Simulation summary

| formula | system | functional | remark | result |
|---|---|---|---|---|
| TS geometry for migration of atomic nitrogen into the TiSi(210) surface terminated by both Si and Ti | axes b < c < a, the most weakly bound atom of an adsorbed layer of 10.3 N atoms/nm² (10 per cell), with the others left on the surface, between its most stable site up to 2.15 Å deep and that 2.15 to 4.3 Å deep | rev-vdW-DF2 | the layer reconstructs the surface, and other reconstructions may be lower | maximum displacement d$_{max}$ of any host atom in response to all N in the supercell 2.19 angstrom; elastic energy stored in the cell's host lattice by all its nitrogen atoms 9.84 eV |
| atomic S on the Ni-terminated δ-Ni2Si(100) surface | axes b < a < c, 1.9 S atoms/nm², most stable site | rev-vdW-DF2 | - | maximum host-atom displacement 0.25 angstrom; lattice distortion energy of the host 0.21 eV |
| subsurface interstitial Cl under the Si-terminated hexagonal MoSi2(10-11) surface | 1.4 Cl atoms/nm², most stable site up to 2.15 Å deep | rev-vdW-DF2 | metastable, as a structure with a displaced host atom lies over 1 eV lower | maximum host-atom displacement 1.01 angstrom; lattice distortion energy of the host 4.20 eV |
| subsurface C interstitial in W(100) | 1.2 C atoms/nm², most stable site 2.15 to 4.3 Å deep | rev-vdW-DF2 | - | maximum host-atom displacement 0.48 angstrom; lattice distortion energy of the host 1.86 eV |